DFT results

[r2SCAN meta-GGA] ZrTi3Ir4 (P4/mmm) (remark: metallic, and in good metals electrons carry most of the heat): bulk-to-shear modulus ratio = 2.46, longitudinal wave velocity = 5.11 km/s, transverse sound velocity = 2.62 km/s, average elastic wave velocity vm = 2.94 km/s, θ_Debye = 350 K, minimal lattice thermal conductivity (k_min) = 0.92 W/(m K)
[r2SCAN meta-GGA] Ba8Ga2Ge (C2/m) (remark: metallic, and in good metals electrons carry most of the heat): bulk-to-shear modulus ratio = 1.81, longitudinal wave velocity = 2.29 km/s, transverse sound velocity = 1.29 km/s, average elastic wave velocity vm = 1.44 km/s, θ_Debye = 122 K, minimal lattice thermal conductivity (k_min) = 0.22 W/(m K)
[r2SCAN+rVV10] La6As2P3S (C2/m) (remark: metallic, and in good metals electrons carry most of the heat): bulk-to-shear modulus ratio = 1.65, longitudinal wave velocity = 5.05 km/s, transverse sound velocity = 2.92 km/s, average elastic wave velocity vm = 3.24 km/s, θ_Debye = 319 K, minimal lattice thermal conductivity (k_min) = 0.66 W/(m K)
[r2SCAN meta-GGA] Ba4PtAs (I4/mcm) (remark: metallic, and in good metals electrons carry most of the heat): bulk-to-shear modulus ratio = 2.72, longitudinal wave velocity = 2.57 km/s, transverse sound velocity = 1.28 km/s, average elastic wave velocity vm = 1.43 km/s, θ_Debye = 125 K, minimal lattice thermal conductivity (k_min) = 0.24 W/(m K)
[r2SCAN meta-GGA] FeRh4ZnIn2 (P4/mmm) (remark: metallic, and in good metals electrons carry most of the heat): bulk-to-shear modulus ratio = 2.38, longitudinal wave velocity = 5.25 km/s, transverse sound velocity = 2.73 km/s, average elastic wave velocity vm = 3.05 km/s, θ_Debye = 369 K, minimal lattice thermal conductivity (k_min) = 0.98 W/(m K)
[r2SCAN meta-GGA] Nd3FeGaS7 (P63): bulk-to-shear modulus ratio = 2.16, longitudinal wave velocity = 4.54 km/s, transverse sound velocity = 2.43 km/s, average elastic wave velocity vm = 2.71 km/s, θ_Debye = 288 K, minimal lattice thermal conductivity (k_min) = 0.66 W/(m K)
[r2SCAN meta-GGA] Tutton salt K2Cu(SeO4)2·6H2O: bulk-to-shear modulus ratio = 2.38, longitudinal wave velocity = 3.89 km/s, transverse sound velocity = 2.02 km/s, average elastic wave velocity vm = 2.26 km/s, θ_Debye = 302 K, minimal lattice thermal conductivity (k_min) = 0.89 W/(m K)
[r2SCAN meta-GGA] SrNiPtGe2 (I-4m2) (remark: metallic, and in good metals electrons carry most of the heat): bulk-to-shear modulus ratio = 2.47, longitudinal wave velocity = 3.81 km/s, transverse sound velocity = 1.95 km/s, average elastic wave velocity vm = 2.19 km/s, θ_Debye = 244 K, minimal lattice thermal conductivity (k_min) = 0.60 W/(m K)
[r2SCAN meta-GGA] Sc5RuGa4 (P4/mmm) (remark: metallic, and in good metals electrons carry most of the heat): bulk-to-shear modulus ratio = 2.11, longitudinal wave velocity = 5.29 km/s, transverse sound velocity = 2.85 km/s, average elastic wave velocity vm = 3.18 km/s, θ_Debye = 360 K, minimal lattice thermal conductivity (k_min) = 0.88 W/(m K)
[r2SCAN+rVV10] Al4SbAs3 (P-43m): bulk-to-shear modulus ratio = 1.75, longitudinal wave velocity = 5.68 km/s, transverse sound velocity = 3.23 km/s, average elastic wave velocity vm = 3.60 km/s, θ_Debye = 370 K, minimal lattice thermal conductivity (k_min) = 0.81 W/(m K)
[r2SCAN meta-GGA] BaTh(PO4)2 (C2/c): bulk-to-shear modulus ratio = 2.91, longitudinal wave velocity = 4.38 km/s, transverse sound velocity = 2.13 km/s, average elastic wave velocity vm = 2.39 km/s, θ_Debye = 298 K, minimal lattice thermal conductivity (k_min) = 0.84 W/(m K)
[r2SCAN meta-GGA] Sc3NiZn2 (Cmmm) (remark: metallic, and in good metals electrons carry most of the heat): bulk-to-shear modulus ratio = 2.00, longitudinal wave velocity = 5.44 km/s, transverse sound velocity = 2.98 km/s, average elastic wave velocity vm = 3.33 km/s, θ_Debye = 382 K, minimal lattice thermal conductivity (k_min) = 0.94 W/(m K)
[r2SCAN meta-GGA] ZnSc2GeO6 (R3): bulk-to-shear modulus ratio = 2.17, longitudinal wave velocity = 7.05 km/s, transverse sound velocity = 3.77 km/s, average elastic wave velocity vm = 4.21 km/s, θ_Debye = 567 K, minimal lattice thermal conductivity (k_min) = 1.7 W/(m K)
[r2SCAN+U] MgMnV5O12 (P1): bulk-to-shear modulus ratio = 2.18, longitudinal wave velocity = 6.22 km/s, transverse sound velocity = 3.32 km/s, average elastic wave velocity vm = 3.71 km/s, θ_Debye = 478 K, minimal lattice thermal conductivity (k_min) = 1.3 W/(m K)
[r2SCAN meta-GGA] Ti5Mo (P-1) (remark: metallic, and in good metals electrons carry most of the heat): bulk-to-shear modulus ratio = 2.41, longitudinal wave velocity = 5.98 km/s, transverse sound velocity = 3.09 km/s, average elastic wave velocity vm = 3.46 km/s, θ_Debye = 402 K, minimal lattice thermal conductivity (k_min) = 1.0 W/(m K)
[r2SCAN meta-GGA] Ho6Mn23 (Fm-3m) (remark: metallic, and in good metals electrons carry most of the heat): bulk-to-shear modulus ratio = 1.13, longitudinal wave velocity = 4.54 km/s, transverse sound velocity = 2.89 km/s, average elastic wave velocity vm = 3.18 km/s, θ_Debye = 364 K, minimal lattice thermal conductivity (k_min) = 0.85 W/(m K)
[r2SCAN meta-GGA] Mg3Ag3Au2 (Pmmm) (remark: metallic, and in good metals electrons carry most of the heat): bulk-to-shear modulus ratio = 3.79, longitudinal wave velocity = 3.59 km/s, transverse sound velocity = 1.59 km/s, average elastic wave velocity vm = 1.79 km/s, θ_Debye = 205 K, minimal lattice thermal conductivity (k_min) = 0.56 W/(m K)
[r2SCAN meta-GGA] Zn3GaCr8S16 (R3m) (remark: metallic, and in good metals electrons carry most of the heat): bulk-to-shear modulus ratio = 1.97, longitudinal wave velocity = 6.13 km/s, transverse sound velocity = 3.38 km/s, average elastic wave velocity vm = 3.76 km/s, θ_Debye = 429 K, minimal lattice thermal conductivity (k_min) = 1.0 W/(m K)
[r2SCAN+rVV10] BaAg2SiSe2S2 (C2): bulk-to-shear modulus ratio = 2.53, longitudinal wave velocity = 3.72 km/s, transverse sound velocity = 1.89 km/s, average elastic wave velocity vm = 2.12 km/s, θ_Debye = 218 K, minimal lattice thermal conductivity (k_min) = 0.50 W/(m K)
[r2SCAN meta-GGA] Y3Au4Ga7 (C2/m) (remark: metallic, and in good metals electrons carry most of the heat): bulk-to-shear modulus ratio = 2.11, longitudinal wave velocity = 4.11 km/s, transverse sound velocity = 2.22 km/s, average elastic wave velocity vm = 2.47 km/s, θ_Debye = 276 K, minimal lattice thermal conductivity (k_min) = 0.67 W/(m K)
[r2SCAN meta-GGA] Sc4GaPSe2 (P2/m) (remark: metallic, and in good metals electrons carry most of the heat): bulk-to-shear modulus ratio = 1.61, longitudinal wave velocity = 5.82 km/s, transverse sound velocity = 3.39 km/s, average elastic wave velocity vm = 3.76 km/s, θ_Debye = 411 K, minimal lattice thermal conductivity (k_min) = 0.94 W/(m K)
[r2SCAN+rVV10] La3Ge3Cl2 (C2/m) (remark: metallic, and in good metals electrons carry most of the heat): bulk-to-shear modulus ratio = 1.75, longitudinal wave velocity = 4.44 km/s, transverse sound velocity = 2.53 km/s, average elastic wave velocity vm = 2.81 km/s, θ_Debye = 283 K, minimal lattice thermal conductivity (k_min) = 0.60 W/(m K)
[r2SCAN meta-GGA] TbCd2 (P6/mmm) (remark: metallic, and in good metals electrons carry most of the heat): bulk-to-shear modulus ratio = 1.77, longitudinal wave velocity = 3.52 km/s, transverse sound velocity = 2.00 km/s, average elastic wave velocity vm = 2.23 km/s, θ_Debye = 229 K, minimal lattice thermal conductivity (k_min) = 0.50 W/(m K)
[r2SCAN meta-GGA] La6Ir3Ag (P21/m) (remark: metallic, and in good metals electrons carry most of the heat): bulk-to-shear modulus ratio = 3.43, longitudinal wave velocity = 2.91 km/s, transverse sound velocity = 1.33 km/s, average elastic wave velocity vm = 1.50 km/s, θ_Debye = 143 K, minimal lattice thermal conductivity (k_min) = 0.32 W/(m K)